crystal  symmetry  method  result
trigonal K6O2S  P-31m  mBJ  calculated Eg^dir 4.187 eV
Sn2SeTe  Pmmn  r²SCAN  heat of formation -0.26 eV atom⁻¹